Computed values

Compound & Symmetry & Theory & Lattice parameter along the a axis [Å] & Unit-cell edge length b [Å] & c lattice constant [Å] & Density ρ [g/cm^3] & Average nearest-neighbor distance ⟨dNN⟩ [Å] & Lattice angle β of the conventional cell [°] \\
\hline
monoclinic Rb4AuBr2Cl & P2/m & DFT-r2SCAN & 8.395 & 4.839 & 8.419 & 3.778 & 3.401 & 109.4 \\